First-principles data

1. ZnSe, under biaxial strain of -0.5% in the (001) plane: PBEsol0 calculated band-gap energy 2.52 eV [lab value: unstrained ZnSe (F-43m): band gap = 2.7 eV (bulk)]